{"compound": "AlSb (F-43m) with Sn on 3.12% of the Al sites (5.4×10²⁰ cm⁻³)", "system": "periodic array of neutral dopants, at the undoped r2SCAN+rVV10 lattice, no spin-orbit coupling", "method": "TASK on r2SCAN geometries", "remark": "not checked against measurements", "calculated ΔEg on doping (host-like band edges) [eV]": 0.014}
{"compound": "hydroxylated monoclinic HfO2(-111) slab carrying 2.3 bridging and 2.3 terminal OH groups per square nanometer", "system": "band of the symmetric Al-C stretch of CH2 bonded to Al and C (mixed with the Hf-O stretch of OH bonded to Al and Hf; one mode per cell) at the reacting site after the step O-H* + AlEt3 → O-AlEt2* + C2H6, 1.3 nm² cell", "method": "PBEsol", "remark": "not checked against measurements; the product may have lower forms; rough, from few k-points", "total in-plane IR intensity per cell (both components added) [km/mol]": 5.4}
{"compound": "4H-silicon carbide", "space_group": "P63mc", "system": "Be_Si–Ti_Si pair, 4H polytype, charge -1, spin 1/2, on the hexagonal site of Si and the quasi-cubic site of Si, about C1 symmetry, nucleus: C with 4 Si at 1.88 to 1.90 Å, 2.96 Å from the atom with the most spin", "method": "HSE06", "smallest-magnitude principal value of the ¹³C hyperfine tensor [MHz]": 7.92, "intermediate-magnitude principal value of the ¹³C hyperfine tensor [MHz]": 8.17, "largest-magnitude principal component of the carbon-13 HFC tensor [MHz]": 21.7, "core-polarization correction to the ¹³C Fermi-contact hyperfine coupling [MHz]": -4.76}
{"compound": "scission of the Ge–O linkage in Ge(GeH3)3–OGeH3 (cluster representing the native oxide on Ge) by the HF2⁻ anion in water", "system": "3 further explicit waters, etchant at 1 mol/L, associative path", "method": "ωB97M-V/SMD//B3LYP-D4", "remark": "this method missed its lab check; no saddle was found, so a constrained structure stands in for it", "ΔE‡_el (separated reactants → TS1, Ge-F bond formation) [kJ mol⁻¹]": -5.5}
{"compound": "clean (111) surface of iridium", "system": "band of the bend of IrH bonded to 9 Ir and Si (mixed with the Si-Cl stretch of Cl bonded to Ir and Si; the lower in wavenumber of 2 such; one mode per cell) at the reacting site before the step SiH2Cl* → SiH2* + Cl* (earlier: SiH2Cl2 dissociates at its bond to Cl), 1.0 nm² cell", "method": "r2SCAN+rVV10", "remark": "not checked against measurements; one H had left the Si atom beforehand, which the equation doesn't show", "absolute IR intensity A per cell (E-field perpendicular to the surface) [km/mol]": 0.1}
{"compound": "(NH2 + H)/Si(100)-(2×1) (one pair per dimer, all NH2 on one side of the row)", "system": "C atom (bonded to 3 H and N; one of 8 alike) of intact adsorbed Zr(NMe2)4, coverage 0.85 per nm²", "method": "r2SCAN ΔSCF on r2SCAN+rVV10 geometries", "remark": "not checked against measurements", "shift in C 1s binding energy from C bonded to 3 H and N in gas-phase Zr(NMe2)4 (mean over 8 atoms) [eV]": -1.18, "initial-state part of the C 1s shift (relative to C bonded to 3 H and N in gaseous Zr(NMe2)4, a mean over 8 such atoms) [eV]": -0.21, "core-hole screening (final-state) term of the C 1s binding energy shift w.r.t. C with 3 H and one N neighbors in gas-phase TDMAZ, a mean over 8 such atoms [eV]": -0.97}
{"compound": "V_C close to the interface between nitrided SiO2 and the polar faces of 4H-SiC", "system": "1.3 Å into the 4H-SiC from interface 1, the Si face, (0001), of 4H-SiC against nitrided SiO2, at a site bonded to 4 Si, Fermi level at the VBM of 4H-SiC, against graphite", "method": "r2SCAN", "remark": "one site in one model; the defect moves or rebonds away from this site; not checked against measurements", "defect formation energy in charge state +2 [eV]": 1.44, "defect formation energy in charge state +1 [eV]": 2.61}
{"compound": "(101) surface of α-cristobalite SiO2 with 4.9 Q³ silanols per nm²", "system": "reaction O-SiMe2(OMe)* + H2O → O-SiMe2(OH)* + MeOH (co-reactant's ligand exchange; following O-H* + SiMe2(OMe)2 → O-SiMe2(OMe)* + MeOH; the grafted Si is bonded to one O of the surface), 1.63 nm² cell", "method": "HSE06-D3(BJ)//r2SCAN+rVV10 with a ωB97M-V cluster correction", "remark": "r2SCAN+rVV10 missed its lab check on barriers; a higher saddle may lie on the way", "activation energy from the adsorbed state [eV]": 1.48, "barrier height measured from the separated reactants [eV]": 0.70, "reverse barrier from the adsorbed products [eV]": 1.50}